According to r²SCAN+rVV10, the ligand transfer F* + Sn(acac)2 → acac* + SnF(acac), which hands acac to a top Sr atom (originally bonded to 7 F) on SrF2(111) slab (1.29 nm² cell) has a r(O–Sr) for the newly formed bond, product of 2.77 Å.